Calculated properties

## Sc-doped antipolar orthorhombic Pbca HfO2 with 6.25% Sc on the cation sites and 1.56% charge-compensating O vacancies on the O sites, Hf30Sc2O63 SQS supercell, one configuration, matched to the polar phase's (001) plane at -1% biaxial strain, own lowest-energy orientation
r2SCAN+rVV10 results
Bader charge of Sc (average): 2.11 e
Bader charge of Hf (average): 2.73 e
Bader charge of O (average): -1.36 e